Computed values

[PBE0-D3(BJ)] gaseous Al(OiPr)3: permanent dipole moment = 0.01 D, HOMO level = -7.80 eV, calculated ΔE_HOMO-LUMO = 7.45 eV, ZPE = 777.9 kJ mol⁻¹, standard entropy S° at 298 K = 552 J/(mol K), harmonic wavenumber of the strongest infrared band = 1210 1/cm
[ωB97M-V without VV10//ωB97X-D3(BJ)] gaseous TiMeF3, name: trifluoro(methyl)titanium: permanent dipole moment = 1.54 D
[ωB97M-V without VV10//ωB97X-D3(BJ)] gaseous ZnCp, name: (cyclopentadienyl)zinc: permanent dipole moment = 0.27 D
[ωB97M-V without VV10//ωB97X-D3(BJ)] gaseous CuCl(PMe3), name: chloro(trimethylphosphine)copper: permanent dipole moment = 9.27 D